compound  symmetry  theory  remark  result
Ti<sub>2</sub>RuAl<sub>3</sub>  P6<sub>3</sub>/mmc, no. 194  MACE-MPA-0 (machine-learned potential)  -  C44 78.80 GPa; VRH Poisson's ratio 0.307; speed of sound (longitudinal, polycrystalline) 6.711 km s⁻¹; S-wave velocity of the polycrystalline material 3.540 km s⁻¹; θ<sub>D</sub> from elastic constants 471.2 K
Mn<sub>2</sub>Fe<sub>2</sub>Co  R3m, no. 160  SevenNet-l3i5 (machine-learned potential)  -  C44 86.50 GPa; VRH Poisson's ratio 0.348; speed of sound (longitudinal, polycrystalline) 7.137 km s⁻¹; S-wave velocity of the polycrystalline material 3.445 km s⁻¹; θ<sub>D</sub> from elastic constants 521.6 K
VCr<sub>2</sub>Co<sub>5</sub>  I4/mmm, no. 139  SevenNet-0 (machine-learned potential)  -  C44 88.54 GPa; highest zone-center phonon frequency of the computed cell 276.2 cm^-1; VRH Poisson's ratio 0.367; speed of sound (longitudinal, polycrystalline) 5.381 km s⁻¹; S-wave velocity of the polycrystalline material 2.467 km s⁻¹; θ<sub>D</sub> from elastic constants 371.1 K
HfTi<sub>2</sub>Al<sub>2</sub>  P4/mbm, no. 127  MACE-MPA-0 (machine-learned potential)  -  C44 94.79 GPa; VRH Poisson's ratio 0.262; speed of sound (longitudinal, polycrystalline) 6.293 km s⁻¹; S-wave velocity of the polycrystalline material 3.572 km s⁻¹; θ<sub>D</sub> from elastic constants 455.9 K
Rb2MgFeH6  P-3m1  AM05  -  C44 6.52 GPa; VRH Poisson's ratio 0.239; speed of sound (longitudinal, polycrystalline) 3.778 km s⁻¹; S-wave velocity of the polycrystalline material 2.212 km s⁻¹; θ<sub>D</sub> from elastic constants 294.9 K
MnFeCoPd  P4mm, no. 99  PET-OMat-S (machine-learned potential)  doubtful: it relaxed to a cell whose proportions differ from the given one's by over 8%  C44 96.62 GPa; VRH Poisson's ratio 0.323; speed of sound (longitudinal, polycrystalline) 4.759 km s⁻¹; S-wave velocity of the polycrystalline material 2.431 km s⁻¹; θ<sub>D</sub> from elastic constants 344.2 K
Zr4WGe3  I4/mcm  PET-OMat-S (machine-learned potential)  -  C44 34.20 GPa; highest zone-center phonon frequency of the computed cell 266.0 cm^-1; VRH Poisson's ratio 0.309; speed of sound (longitudinal, polycrystalline) 5.099 km s⁻¹; S-wave velocity of the polycrystalline material 2.681 km s⁻¹; θ<sub>D</sub> from elastic constants 337.0 K
TaNbSn  I4mm  PET-MAD-S 1.6 (machine-learned potential)  -  C44 76.19 GPa; VRH Poisson's ratio 0.301; speed of sound (longitudinal, polycrystalline) 4.762 km s⁻¹; S-wave velocity of the polycrystalline material 2.539 km s⁻¹; θ<sub>D</sub> from elastic constants 315.4 K